Computed values

| formula | symmetry | theory | electron density of states mass [m_e] | effective density of conduction states at 300 K [per cm³] | distance to the next conduction band [eV] | hole mass [m_e] | hole density of states mass [m_e] | effective density of valence states at 300 K [per cm³] |
|---|---|---|---|---|---|---|---|---|
| KLaSiS4 | P21 | r²SCAN+rVV10 | 2.2 | 8.1e+19 | 0.38 | 0.90 | 3.1 | 1.4e+20 |